Relaxed structures from a DFT study of interstitial H in amorphous In-Ga-Sn-Zn oxide (In:Ga:Sn:Zn = 2:1:1:2)

They can include metastable forms and reference structures, such as a clean host or a free molecule. Learned potentials proposed many of the starting structures, and made any amorphous part.

A periodic cell (Ga10HIn20O85Sn10Zn20, charge +1), relaxed in r2SCAN:
146
Lattice="12.1197 0 0 0 12.1197 0 0 0 12.1197" pbc="T T T"
Zn 2.147 0.086 0.207
Ga 8.757 7.34 0.2
In 7.674 11.179 0.171
In 1.459 3.15 0.324
O 6.902 7.066 0.398
O 8.96 9.322 0.504
O 4.56 5.309 0.58
Zn 5.576 8.402 0.628
O 7.042 1.047 0.735
Zn 0.324 6.712 0.718
O 4.482 11.82 0.712
Zn 5.057 1.609 0.798
O 11.561 3.025 0.813
O 2.16 10.29 1.043
O 2.212 7.052 1.3
Zn 8.323 2.948 1.486
Ga 0.335 9.982 1.555
O 6.861 4.401 1.664
O 11.745 8.25 1.702
O 9.6 1.356 1.82
O 9.298 6.742 1.864
O 10.994 11.067 1.982
Ga 4.924 4.318 2.092
O 2.111 3.901 2.197
Zn 2.629 8.706 2.218
Ga 9.408 10.055 2.212
O 7.753 10.871 2.239
Ga 11.087 4.011 2.27
O 4.707 8.877 2.301
Zn 4.562 10.808 2.287
O 4.706 2.567 2.421
O 11.915 5.654 2.477
O 1.239 0.989 2.617
Zn 7.951 0.594 2.713
O 9.325 4.111 2.827
Zn 7.838 5.774 2.778
Zn 2.037 5.843 2.901
In 11.126 0.806 3.16
Sn 10.8 7.27 3.186
O 4.301 5.54 3.303
O 1.289 9.902 3.454
Sn 1.514 2.74 3.696
O 9.745 9.046 3.68
O 11.609 2.919 3.756
O 6.841 7.181 3.754
O 4.189 11.853 3.839
Zn 5.084 1.454 3.947
Sn 4.876 7.588 3.933
O 2.778 7.628 3.959
O 7.129 1.583 4.152
In 1.993 11.786 4.223
O 9.368 12.045 4.263
O 9.623 6.474 4.686
O 1.767 4.526 4.755
O 12.092 7.493 4.781
Zn 8.283 8.129 4.814
In 9.635 4.33 4.928
O 12.003 12.105 4.9
O 7.487 4.733 5.025
In 3.834 4.657 5.182
Sn 1.507 8.804 5.214
O 2.082 1.633 5.289
O 4.712 2.792 5.359
O 4.899 9.031 5.358
In 10.499 10.643 5.423
Zn 6.62 3.114 5.467
Zn 4.646 10.924 5.573
Sn 8.319 0.839 5.738
O 4.882 6.377 5.675
H 7.188 10.452 5.824
O 2.577 10.532 5.904
Ga 6.71 6.11 5.994
O 6.848 11.345 5.964
O 9.42 2.596 6.059
O 9.522 9.017 6.264
O 0.013 9.72 6.316
Zn 0.455 0.989 6.422
O 11.072 4.89 6.505
In 10.799 7.171 6.478
O 7.222 7.771 6.478
O 2.174 7.614 6.695
Zn 4.123 7.941 6.737
In 1.068 4.445 6.763
O 6.897 1.712 6.871
O 9.669 12.075 6.992
O 4.426 0.121 7.093
Zn 3.883 2.097 7.101
O 3.202 4.297 7.156
O 0.277 2.585 7.549
O 6.37 5.142 7.582
In 10.386 3.248 7.857
In 8.345 8.868 7.945
O 9.38 6.854 8.089
Ga 0.014 9.924 8.142
O 0.653 11.89 8.059
In 2.847 11.27 8.16
In 6.216 12.047 8.211
O 11.839 7.915 8.266
Zn 7.036 2.919 8.386
O 1.108 5.638 8.443
O 4.072 7.113 8.477
Ga 1.608 7.501 8.484
O 5.079 3.063 8.57
Sn 4.496 5.081 8.583
O 7.81 10.75 8.715
O 2.687 1.362 8.799
O 1.742 9.523 8.792
O 8.631 3.941 8.884
In 7.719 5.989 9.02
O 4.807 10.235 9.042
Sn 9.381 12.042 9.021
O 10.54 10.285 9.068
O 7.819 1.216 9.286
Sn 0.687 1.345 9.402
O 10.686 1.529 9.379
Zn 10.772 6.77 9.474
O 7.36 8.004 9.543
In 5.356 8.247 9.73
O 10.999 4.763 9.795
Ga 0.814 4.813 10.027
O 3.27 4.648 10.142
O 5.791 5.844 10.073
O 5.374 0.687 10.156
In 3.948 2.475 10.243
O 1.088 3.048 10.321
O 1.664 7.381 10.381
Ga 9.48 4.108 10.602
O 2.755 11.255 10.594
Sn 4.703 11.128 10.936
Zn 7.203 1.821 11.014
In 1.991 9.332 11.038
O 10.19 7.54 11.122
In 10.392 9.641 11.083
O 8.347 5.457 11.163
O 9.429 11.709 11.154
O 0.418 0.706 11.381
O 5.856 3.179 11.399
O 4.064 8.278 11.402
In 3.058 6.278 11.602
O 6.192 9.95 11.57
O 9.015 2.737 11.678
O 0.128 9.894 11.75
O 1.068 5.223 11.814
Sn 6.39 5.129 11.861
In 10.594 1.286 12.006
O 3.1 1.893 12.074

A periodic cell (Ga10HIn20O85Sn10Zn20, charge +1), relaxed in HSE06:
146
Lattice="12.1197 0 0 0 12.1197 0 0 0 12.1197" pbc="T T T"
Zn 2.139 0.082 0.18
Ga 8.745 7.428 0.227
In 7.684 11.185 0.192
In 1.471 3.17 0.322
O 6.917 7.068 0.38
O 8.981 9.373 0.537
O 4.577 5.313 0.582
Zn 5.572 8.395 0.628
O 7.06 1.042 0.735
O 4.476 11.826 0.712
Zn 5.061 1.611 0.792
O 11.591 3.009 0.838
Zn 0.381 6.671 0.792
O 2.143 10.274 1.031
O 2.261 7.03 1.309
Zn 8.362 2.977 1.468
O 6.877 4.416 1.643
Ga 0.332 9.968 1.553
O 11.779 8.229 1.724
O 9.624 1.362 1.83
O 9.318 6.764 1.846
O 11.011 11.067 1.998
Ga 4.952 4.326 2.092
O 2.1 3.879 2.215
Zn 2.633 8.699 2.226
Ga 9.413 10.092 2.249
Ga 11.108 3.998 2.288
O 4.706 8.878 2.31
Zn 4.581 10.814 2.293
O 7.756 10.889 2.255
O 4.737 2.578 2.412
O 11.907 5.648 2.499
O 1.232 0.979 2.641
Zn 7.962 0.614 2.704
Zn 7.842 5.809 2.729
O 9.342 4.122 2.825
Zn 2.125 5.823 2.908
In 11.136 0.797 3.178
Sn 10.808 7.273 3.192
O 4.296 5.521 3.313
O 1.307 9.89 3.456
Sn 1.505 2.726 3.706
O 6.822 7.191 3.698
O 9.744 9.032 3.673
O 11.616 2.903 3.764
O 4.185 11.85 3.845
Zn 5.068 1.46 3.946
Sn 4.879 7.593 3.94
O 2.789 7.624 3.978
O 7.125 1.568 4.157
In 1.99 11.774 4.216
O 9.374 12.027 4.271
O 9.629 6.475 4.675
O 1.781 4.491 4.783
O 12.073 7.516 4.797
Zn 8.282 8.12 4.773
In 9.613 4.347 4.922
O 12.002 12.101 4.909
O 7.485 4.735 5.053
In 3.838 4.643 5.198
Sn 1.498 8.812 5.218
O 2.097 1.615 5.269
O 4.725 2.795 5.369
O 4.89 9.018 5.364
Zn 6.639 3.095 5.46
In 10.5 10.66 5.461
Zn 4.619 10.914 5.583
Sn 8.3 0.815 5.724
O 4.889 6.362 5.661
H 7.167 10.45 5.793
O 2.567 10.528 5.894
O 9.391 2.585 6.004
Ga 6.705 6.1 6.019
O 6.84 11.338 5.953
O 9.524 9.027 6.269
O 0.017 9.738 6.323
Zn 0.513 0.976 6.423
O 7.225 7.775 6.412
O 11.059 4.874 6.497
In 10.776 7.179 6.478
O 2.147 7.629 6.702
Zn 4.09 7.908 6.718
In 1.064 4.449 6.775
O 6.904 1.689 6.877
O 9.649 12.091 6.988
O 4.423 0.102 7.134
Zn 3.92 2.094 7.121
O 3.211 4.304 7.167
O 0.281 2.591 7.534
O 6.367 5.158 7.609
In 10.372 3.184 7.779
In 8.295 8.86 7.9
O 9.342 6.862 8.065
Ga 0.022 9.933 8.144
O 0.688 11.908 8.066
In 2.849 11.279 8.209
In 6.22 12.037 8.231
O 11.822 7.919 8.262
Zn 7.054 2.905 8.382
O 1.109 5.629 8.453
O 4.061 7.086 8.464
Ga 1.583 7.497 8.487
O 5.093 3.063 8.579
Sn 4.492 5.07 8.597
O 7.824 10.749 8.688
O 2.681 1.379 8.835
O 8.674 3.92 8.835
O 1.735 9.528 8.802
In 7.709 5.993 9.037
Sn 9.378 12.048 9.012
O 4.807 10.233 9.071
O 10.576 10.344 9.081
O 7.813 1.203 9.298
O 10.681 1.53 9.315
Sn 0.676 1.363 9.395
Zn 10.722 6.803 9.468
O 7.282 8.003 9.461
In 5.304 8.233 9.711
O 10.988 4.852 9.867
Ga 0.772 4.825 10.041
O 5.766 5.844 10.081
O 5.37 0.674 10.163
In 3.965 2.47 10.249
O 3.287 4.621 10.152
O 1.016 3.058 10.335
O 1.688 7.382 10.378
Ga 9.478 4.096 10.56
O 2.773 11.229 10.602
Zn 7.222 1.823 11.029
O 10.041 7.636 11.042
In 1.98 9.325 11.044
Sn 4.714 11.123 10.953
O 8.301 5.407 11.101
In 10.382 9.695 11.078
O 9.419 11.73 11.152
O 0.389 0.683 11.344
O 5.86 3.173 11.406
O 4.07 8.268 11.401
In 3.073 6.268 11.59
O 6.199 9.972 11.604
O 9.055 2.736 11.667
Sn 6.389 5.127 11.846
O 1.104 5.223 11.819
O 0.115 9.851 11.755
In 10.61 1.29 12.025
O 3.079 1.897 12.059

A periodic cell (Ga10In20O85Sn10Zn20), relaxed in r2SCAN:
145
Lattice="12.1197 0 0 0 12.1197 0 0 0 12.1197" pbc="T T T"
In 7.646 11.174 0.107
Zn 2.139 0.071 0.176
Ga 8.72 7.336 0.161
In 1.443 3.138 0.268
O 6.864 7.069 0.32
O 4.533 5.299 0.527
O 8.927 9.315 0.458
Zn 5.535 8.396 0.579
O 7.031 1.051 0.667
Zn 5.051 1.603 0.734
Zn 0.286 6.697 0.679
O 4.454 11.819 0.656
O 11.552 3.005 0.777
O 2.138 10.274 1.008
O 2.175 7.028 1.255
Zn 8.297 2.932 1.424
Ga 0.313 9.962 1.531
O 6.836 4.394 1.606
O 11.708 8.229 1.675
O 9.589 1.346 1.784
O 9.256 6.706 1.811
Ga 4.901 4.308 2.04
O 10.97 11.048 1.95
O 2.08 3.877 2.152
Ga 11.067 3.978 2.239
Zn 2.587 8.68 2.178
O 4.656 8.864 2.245
Ga 9.375 10.051 2.167
Zn 4.513 10.8 2.231
O 7.726 10.872 2.177
O 4.682 2.554 2.356
O 11.877 5.632 2.439
O 1.254 0.937 2.596
Zn 7.949 0.584 2.677
O 9.301 4.077 2.784
Zn 7.804 5.749 2.762
Zn 1.982 5.82 2.862
In 11.103 0.772 3.143
Sn 10.745 7.246 3.148
O 4.271 5.522 3.251
O 1.269 9.882 3.413
Sn 1.504 2.697 3.649
O 9.684 9.016 3.619
O 11.6 2.877 3.709
O 6.789 7.191 3.669
O 4.223 11.799 3.83
Zn 5.032 1.439 3.887
O 2.722 7.585 3.911
Sn 4.826 7.575 3.878
O 7.061 1.513 4.106
In 2.028 11.742 4.232
O 9.333 12.03 4.236
O 9.565 6.447 4.637
O 1.722 4.494 4.706
O 12.036 7.474 4.74
Zn 8.2 8.187 4.745
In 9.588 4.302 4.89
O 7.429 4.731 4.916
O 11.988 12.072 4.868
In 3.787 4.65 5.131
Sn 1.456 8.784 5.176
O 2.075 1.607 5.253
O 4.676 2.795 5.282
O 4.798 9.029 5.28
Zn 6.604 3.092 5.372
In 10.445 10.654 5.423
Zn 5.031 10.932 5.512
O 4.833 6.369 5.622
Sn 8.192 0.721 5.731
Ga 6.663 6.088 5.923
O 2.51 10.478 5.888
O 9.352 2.546 5.984
O 6.921 11.259 6.15
O 9.477 9.004 6.216
O 12.069 9.684 6.281
Zn 0.438 0.97 6.375
In 10.727 7.18 6.436
O 7.153 7.755 6.377
O 11.021 4.859 6.463
O 2.117 7.572 6.643
In 1.019 4.433 6.718
Zn 4.061 7.943 6.674
O 6.842 1.782 6.814
O 4.409 0.109 7.015
Zn 3.898 2.066 7.035
O 9.656 12.082 6.981
O 3.162 4.292 7.103
O 0.244 2.564 7.495
O 6.336 5.137 7.519
In 10.328 3.169 7.77
In 8.166 8.966 7.79
O 9.322 6.879 8.025
In 2.839 11.223 8.019
O 0.652 11.877 8.004
Ga 0.002 9.911 8.102
In 6.233 12.014 8.13
O 11.805 7.902 8.23
Zn 7.005 2.942 8.328
O 1.081 5.614 8.404
O 4.013 7.102 8.416
Ga 1.568 7.477 8.441
O 5.045 3.068 8.517
Sn 4.452 5.074 8.527
O 1.729 9.5 8.742
O 2.675 1.347 8.754
O 8.614 3.946 8.816
In 7.682 6.009 8.946
O 7.814 10.735 8.852
O 4.771 10.22 8.983
Sn 9.379 12.039 9.006
O 10.581 10.326 9.064
O 7.823 1.236 9.212
O 10.683 1.525 9.348
Sn 0.687 1.322 9.357
Zn 10.699 6.784 9.415
O 7.275 8.018 9.405
In 5.289 8.228 9.679
O 10.959 4.795 9.773
Ga 0.746 4.806 9.988
O 5.754 5.841 10.01
O 5.376 0.678 10.092
O 3.249 4.635 10.1
In 3.927 2.461 10.182
O 1.048 3.042 10.269
O 1.624 7.369 10.341
Ga 9.443 4.108 10.536
O 2.726 11.244 10.559
Zn 7.185 1.811 10.939
Sn 4.675 11.13 10.865
In 1.961 9.325 10.99
In 10.365 9.634 11.04
O 8.302 5.455 11.09
O 10.145 7.537 11.081
O 9.425 11.72 11.143
O 0.413 0.698 11.345
O 5.84 3.173 11.337
O 4.021 8.256 11.358
O 6.146 9.947 11.533
O 9.003 2.74 11.627
In 3.017 6.259 11.554
O 0.101 9.861 11.728
Sn 6.359 5.124 11.798
O 1.033 5.207 11.773
In 10.585 1.285 11.968
O 3.087 1.89 12.017

A periodic cell (Ga10HIn20O85Sn10Zn20, charge -1), relaxed in r2SCAN:
146
Lattice="12.1197 0 0 0 12.1197 0 0 0 12.1197" pbc="T T T"
Ga 8.906 7.201 0.127
Zn 1.723 11.662 0.134
In 1.455 2.871 0.205
O 6.964 7.108 0.256
O 4.636 5.201 0.381
Zn 0.181 6.708 0.448
O 9.122 9.151 0.359
Zn 5.531 8.286 0.621
O 11.562 2.986 0.734
O 4.68 11.778 0.779
Zn 4.867 1.601 1.065
O 6.844 1.633 1.214
O 2.114 6.903 1.171
Zn 8.235 2.97 1.58
O 6.836 4.556 1.604
O 2.251 10.372 1.616
O 11.833 8.266 1.748
O 9.59 1.306 1.879
O 9.307 6.781 1.864
Zn 2.726 8.487 1.939
O 7.832 10.829 1.925
O 11.018 11.05 1.909
O 1.957 3.776 2.043
Ga 4.975 4.392 2.005
Ga 0.415 9.962 1.974
Ga 9.448 10.034 2.104
Ga 11.111 3.976 2.16
O 4.719 8.856 2.249
O 11.893 5.646 2.331
Zn 4.139 10.87 2.338
Zn 7.817 0.511 2.589
O 4.52 2.751 2.646
O 9.345 4.133 2.718
Zn 1.889 5.662 2.698
Zn 7.893 5.767 2.743
O 1.158 0.905 2.79
O 4.206 5.655 3.136
Sn 10.837 7.226 3.149
In 11.073 0.781 3.21
Sn 1.509 2.721 3.643
O 9.754 9.025 3.6
O 11.58 2.959 3.713
O 6.819 7.091 3.84
Sn 4.803 7.622 3.884
O 2.729 7.913 3.851
O 0.703 10.138 3.852
O 4.1 11.906 3.947
Zn 5.152 1.497 4.039
O 7.082 1.204 4.25
O 9.371 11.86 4.342
O 1.807 4.579 4.569
O 9.619 6.421 4.602
In 1.871 11.946 4.601
In 9.693 4.202 4.798
O 12.064 7.505 4.764
Zn 8.362 8.078 4.793
O 7.542 4.551 4.939
In 3.874 4.563 5
O 11.887 0.217 5.106
Sn 1.483 8.809 5.231
In 10.689 10.458 5.199
O 2.21 1.868 5.314
O 4.883 2.83 5.45
O 4.998 8.988 5.379
O 4.823 6.354 5.543
Ga 6.686 6.048 5.637
Zn 4.752 10.885 5.562
Sn 8.198 0.544 5.814
O 2.605 10.466 5.947
O 9.579 2.552 6.1
Zn 6.679 3.221 6.072
O 11.251 4.889 6.178
O 9.528 8.989 6.246
In 10.787 7.144 6.443
O 0.025 9.67 6.401
O 7.043 11.022 6.411
Zn 11.173 1.304 6.491
O 7.451 7.434 6.529
In 1.129 4.263 6.622
O 2.17 7.519 6.619
Zn 4.112 7.909 6.703
O 4.461 0.083 7.01
Zn 3.801 2.02 6.961
O 3.199 4.362 7.007
O 7.069 1.643 7.089
O 9.742 0.007 7.155
O 6.316 5.021 7.278
In 7.925 9.358 7.529
O 0.023 2.613 7.607
In 10.315 3.894 7.825
O 9.697 6.164 7.977
In 2.877 11.229 8.119
Ga 0.023 9.909 8.209
O 0.691 11.725 8.249
O 0.975 5.494 8.315
O 11.791 7.867 8.254
In 6.224 12.062 8.255
O 5.022 3.043 8.439
Sn 4.553 5.076 8.425
O 4.155 7.117 8.418
Ga 1.52 7.353 8.364
In 7.701 6.127 8.51
O 2.656 1.294 8.633
O 1.808 9.38 8.718
Zn 6.94 2.805 8.924
O 8.513 3.991 8.939
O 4.8 10.24 9.046
O 7.824 10.801 9.07
O 7.456 8.103 9.156
O 10.618 10.231 9.217
Sn 9.438 12.04 9.209
Sn 0.658 1.331 9.262
Zn 10.804 6.703 9.509
O 7.909 1.214 9.586
O 10.775 1.399 9.685
In 5.459 8.23 9.741
O 11.01 4.595 9.831
O 5.971 5.922 9.854
O 5.182 0.739 9.975
Ga 0.822 4.708 9.952
O 3.34 4.662 9.967
In 3.844 2.472 10.079
O 1.323 2.969 10.164
O 1.575 7.178 10.257
Ga 9.404 4.059 10.615
In 2.166 9.081 10.804
O 2.837 11.063 10.752
O 6.306 3.351 10.904
Sn 4.804 11.212 10.981
O 8.555 5.564 11.249
In 10.767 9.606 11.207
O 10.671 7.391 11.301
O 9.662 11.578 11.298
Zn 7.272 1.707 11.394
O 3.994 8.027 11.359
O 6.043 9.651 11.416
H 6.795 0 11.45
O 0.579 0.858 11.53
In 3.018 6.076 11.52
O 1.072 5.062 11.736
Sn 6.517 5.188 11.688
O 9.039 2.748 11.789
O 0.539 9.902 11.891
In 7.771 10.746 11.934
In 10.595 1.264 12.038
O 3.368 2.083 12.027

A periodic cell (Ga10HIn20O85Sn10Zn20, charge -1), relaxed in HSE06:
146
Lattice="12.1197 0 0 0 12.1197 0 0 0 12.1197" pbc="T T T"
Ga 8.916 7.211 0.14
Zn 1.666 11.619 0.1
In 1.454 2.855 0.203
O 6.979 7.115 0.254
O 4.659 5.223 0.381
O 9.13 9.17 0.366
Zn 0.201 6.714 0.452
Zn 5.529 8.28 0.614
O 11.571 2.985 0.748
O 4.69 11.777 0.78
Zn 4.879 1.606 1.041
O 6.871 1.638 1.195
O 2.131 6.879 1.162
Zn 8.257 2.989 1.558
O 6.85 4.569 1.594
O 2.226 10.343 1.611
O 11.869 8.261 1.775
O 9.611 1.3 1.878
O 9.323 6.8 1.876
O 7.842 10.828 1.94
O 11.023 11.039 1.924
Ga 4.995 4.403 1.999
Zn 2.715 8.459 1.961
Ga 0.414 9.962 2.018
O 1.94 3.728 2.061
Ga 9.453 10.032 2.114
Ga 11.125 3.973 2.171
O 11.897 5.647 2.346
O 4.707 8.828 2.251
Zn 4.109 10.863 2.326
Zn 7.822 0.526 2.57
O 4.559 2.755 2.62
O 9.363 4.136 2.728
Zn 1.902 5.618 2.672
Zn 7.903 5.775 2.74
O 1.132 0.893 2.825
O 4.199 5.641 3.141
In 11.074 0.774 3.21
Sn 10.853 7.232 3.156
O 9.767 9.023 3.601
Sn 1.486 2.703 3.666
O 11.576 2.958 3.729
O 6.803 7.088 3.835
Sn 4.793 7.611 3.887
O 2.726 7.922 3.876
O 0.704 10.151 3.884
O 4.076 11.886 3.946
Zn 5.117 1.484 4.028
O 7.056 1.153 4.249
O 9.358 11.831 4.352
O 1.819 4.545 4.587
O 9.634 6.434 4.599
In 1.849 11.947 4.628
In 9.713 4.255 4.803
O 12.053 7.541 4.774
Zn 8.362 8.071 4.78
O 7.548 4.558 4.925
In 3.876 4.547 5.005
O 11.852 0.239 5.119
Sn 1.481 8.816 5.25
In 10.695 10.463 5.212
O 2.234 1.841 5.294
O 4.896 2.829 5.442
O 4.969 8.962 5.376
O 4.822 6.333 5.528
Ga 6.68 6.035 5.63
Zn 4.713 10.862 5.562
Sn 8.114 0.408 5.793
Zn 6.725 3.172 6.013
O 2.586 10.471 5.963
O 9.598 2.705 6.169
O 11.29 4.966 6.19
O 9.522 9 6.246
O 0.021 9.682 6.416
O 6.983 10.945 6.389
Zn 11.086 1.373 6.457
In 10.789 7.173 6.451
O 7.456 7.422 6.506
In 1.14 4.302 6.638
O 2.149 7.526 6.635
Zn 4.094 7.867 6.695
O 4.459 0.062 7.034
Zn 3.825 2.012 6.962
O 3.21 4.367 7.012
O 9.69 0.036 7.131
O 7.076 1.586 7.052
O 6.318 5.018 7.278
In 7.909 9.335 7.513
O 0.031 2.637 7.59
In 10.325 3.967 7.816
O 9.681 6.199 7.979
In 2.881 11.231 8.145
Ga 0.031 9.923 8.221
O 0.993 5.497 8.341
O 11.786 7.877 8.262
O 0.728 11.722 8.285
In 6.213 12.058 8.274
O 5.036 3.035 8.444
Sn 4.571 5.064 8.428
O 4.183 7.096 8.415
Ga 1.504 7.357 8.378
In 7.685 6.133 8.49
O 2.655 1.31 8.635
O 1.808 9.378 8.728
Zn 6.959 2.818 8.915
O 8.52 4.019 8.937
O 7.827 10.813 9.004
O 7.42 8.103 9.123
O 4.79 10.237 9.068
Sn 0.651 1.36 9.213
O 10.622 10.255 9.216
Sn 9.426 12.047 9.191
Zn 10.789 6.726 9.517
O 7.902 1.212 9.569
O 10.787 1.368 9.659
In 5.447 8.233 9.736
O 11.003 4.618 9.826
O 5.988 5.92 9.854
O 5.175 0.723 9.987
O 3.369 4.647 9.968
Ga 0.806 4.702 9.964
In 3.843 2.463 10.066
O 1.295 2.963 10.166
O 1.587 7.175 10.266
Ga 9.395 4.075 10.606
In 2.17 9.069 10.801
O 2.848 11.039 10.772
O 6.35 3.375 10.905
Sn 4.805 11.202 10.993
In 10.753 9.632 11.2
O 8.57 5.564 11.284
O 10.662 7.419 11.305
O 3.998 8.019 11.345
O 9.642 11.591 11.287
Zn 7.299 1.725 11.381
O 6.049 9.659 11.422
H 6.802 12.099 11.413
O 0.567 0.87 11.549
In 3.031 6.062 11.507
O 1.088 5.055 11.736
Sn 6.532 5.204 11.685
O 9.075 2.749 11.773
O 0.528 9.881 11.858
In 10.607 1.27 12.027
O 3.376 2.121 12.011
In 7.765 10.761 11.971

A periodic cell (Ga10In20O85Sn10Zn20), relaxed in r2SCAN:
145
Lattice="12.1197 0 0 0 12.1197 0 0 0 12.1197" pbc="T T T"
In 7.675 11.124 0.101
Zn 2.187 0.026 0.212
In 1.414 2.981 0.196
O 6.944 7.156 0.216
Ga 8.858 7.263 0.175
O 9.036 9.249 0.423
O 4.659 5.401 0.48
Zn 0.213 6.782 0.475
Zn 5.601 8.412 0.613
O 6.996 0.99 0.714
O 11.505 3.066 0.681
O 4.469 11.768 0.695
Zn 5.033 1.568 0.804
O 2.153 6.948 1.176
Zn 8.339 2.982 1.436
O 2.258 10.373 1.465
O 6.893 4.456 1.598
O 11.84 8.293 1.743
O 9.572 1.374 1.839
Ga 0.41 10.038 1.799
O 9.287 6.812 1.903
O 10.973 11.089 1.929
Ga 4.988 4.371 1.984
Zn 2.717 8.534 1.984
O 2.044 3.787 2.056
Ga 11.117 4.034 2.143
Ga 9.434 10.013 2.137
O 7.798 10.816 2.154
O 11.935 5.673 2.348
O 4.739 8.866 2.259
Zn 4.136 10.826 2.308
O 4.772 2.623 2.399
Zn 7.907 0.56 2.62
O 1.155 0.947 2.722
O 9.367 4.139 2.719
Zn 1.951 5.697 2.706
Zn 7.916 5.703 2.795
Sn 10.862 7.257 3.15
In 11.09 0.807 3.157
O 4.237 5.582 3.175
Sn 1.497 2.743 3.647
O 9.787 9.036 3.635
O 11.581 2.986 3.687
O 6.822 7.084 3.841
O 0.782 10.154 3.768
Zn 4.979 1.434 3.926
Sn 4.83 7.615 3.892
O 2.752 7.866 3.859
O 4.084 11.84 3.921
O 7.057 1.289 4.187
O 9.357 11.891 4.288
O 1.81 4.576 4.609
O 9.662 6.441 4.619
In 1.847 11.937 4.554
In 9.799 4.264 4.801
O 7.576 4.598 4.808
O 12.09 7.545 4.76
Zn 8.364 8.056 4.783
In 3.866 4.58 5.048
O 11.861 0.247 5.066
O 2.246 1.825 5.249
Sn 1.504 8.838 5.211
In 10.697 10.474 5.164
O 4.857 2.806 5.32
Zn 6.787 2.973 5.395
O 4.982 8.974 5.396
O 4.83 6.347 5.569
Zn 4.742 10.875 5.582
Ga 6.683 5.992 5.663
Sn 8.147 0.405 5.756
O 2.608 10.5 5.949
O 9.63 2.7 6.167
O 11.331 4.985 6.206
O 9.511 9.026 6.241
O 6.952 10.974 6.315
In 10.822 7.207 6.449
O 0.025 9.699 6.383
Zn 11.173 1.359 6.476
O 7.457 7.404 6.52
In 1.161 4.305 6.682
O 2.172 7.579 6.651
Zn 4.114 7.891 6.723
O 7.013 1.642 6.848
O 4.46 0.113 7.044
Zn 3.871 2.074 6.993
O 9.717 0.039 7.081
O 3.246 4.254 7.06
O 6.353 4.993 7.299
In 7.87 9.342 7.481
O 0.053 2.648 7.621
In 10.354 3.972 7.827
O 9.703 6.212 7.967
In 2.822 11.279 8.101
Ga 0.002 9.979 8.196
O 0.664 11.811 8.186
O 11.783 7.929 8.283
In 6.211 12.104 8.256
Zn 7.087 2.895 8.358
O 1.06 5.571 8.357
O 4.191 7.072 8.435
Ga 1.523 7.449 8.405
O 5.115 3.001 8.499
Sn 4.604 5.037 8.462
In 7.706 6.153 8.494
O 2.711 1.323 8.732
O 1.766 9.453 8.747
O 7.803 10.846 8.937
O 8.52 4.044 8.957
O 4.803 10.219 9.028
O 7.423 8.122 9.147
Sn 9.41 12.069 9.139
O 10.599 10.318 9.212
O 7.856 1.279 9.332
Sn 0.684 1.362 9.307
Zn 10.751 6.793 9.515
O 10.761 1.398 9.667
In 5.454 8.223 9.73
O 11.008 4.68 9.834
O 6.026 5.847 9.873
O 3.414 4.662 10.044
Ga 0.809 4.78 9.969
O 5.368 0.685 10.161
In 3.957 2.484 10.176
O 1.281 3.044 10.175
O 1.626 7.289 10.307
Ga 9.427 4.12 10.623
O 2.75 11.176 10.656
In 2.034 9.236 10.893
Sn 4.707 11.11 10.914
Zn 7.195 1.846 11.036
In 10.596 9.662 11.195
O 5.913 3.261 11.323
O 10.545 7.457 11.29
O 4.048 8.235 11.348
O 9.469 11.682 11.264
O 8.527 5.517 11.373
O 0.578 0.883 11.526
In 3.057 6.19 11.511
O 6.195 9.898 11.491
O 8.978 2.728 11.679
O 1.085 5.15 11.744
Sn 6.492 5.19 11.736
O 0.356 9.935 11.894
In 10.61 1.286 11.964
O 3.207 1.889 12.032
